| compound | space group | theory | remark | result |
|---|---|---|---|---|
| triclinic CsSiS3 | P-1, No. 2 | r²SCAN | without LO-TO splitting | top optical phonon 559 cm-1 |
| Pb2SnSeTe2 | Imm2 | PET-OMat-S (machine-learned potential) | - | lowest optical phonon at the zone centre (negative if imaginary) -28.95 cm⁻¹ |